Calculated properties

crystal & symmetry & system & theory & remark & result \\
\hline
interstitial H near the interface of Hf0.5Zr0.5O2/SiO2 on Si(001) & - & 1.0 Å into the Si from interface 1, the upper (001) face of Si against SiO2, bonded to 2 Si at charge +1, bonded to 1 Si at charge -1 & HSE06 & one site in one model; a lower state of another sort isn't counted; not converged with the cell's size; its depth differs with its charge; this method missed its lab check & U_eff (q = 0) -0.70 eV \\
Ta(C2H5)F4···Zn(C2H5)F product complex formed by gas-phase ligand exchange between TaF5 and Zn(C2H5)2 & - & singlet state & r²SCAN-D4//ωB97X-D3(BJ) & not checked against measurements & relative enthalpy at 298 K (vs. separated reactants) -66.1 kJ/mol \\
wurtzite AlN & P63mc & interstitial C, charge -2 & r2SCAN & such values missed their lab check, which had only other elements & initial-state shift in Al 2p core-electron binding energy (ΔCEBE) from its perfect-crystal value, for a single atom 1.8 Å from the defect center -2.07 eV; initial-state Al 2p BE shift vs. the perfect crystal (avg. of 2 atoms, 1.9 Å from defect center) -1.48 eV; initial-state shift in Al 2p core-electron binding energy (ΔCEBE) from its perfect-crystal value, for a single atom 2.0 Å from the defect center -1.19 eV; initial-state shift in Al 2p core-electron binding energy (ΔCEBE) from its perfect-crystal value, for a single atom 2.9 Å from the defect center -1.46 eV; initial-state Al 2p BE shift vs. the perfect crystal (avg. of 2 atoms, 3.4 Å from defect center) -0.66 eV \\
hcp-Ru STGB (11-24)[1-100] with Zn solute & - & substitutional at a Ru site 1.8 Å from the GB plane, one solute per 0.65 nm² & r2SCAN & this method missed its lab check & solute segregation energy, referenced to a substitutional site in bulk Ru (negative values favour segregation) -0.29 eV \\